First-principles data

| crystal | symmetry | case | method | ionization energy [eV] |
|---|---|---|---|---|
| Sc2Te3 | R-3m | sheet, 2 layers | PBE+D3(BJ) | 5.1 |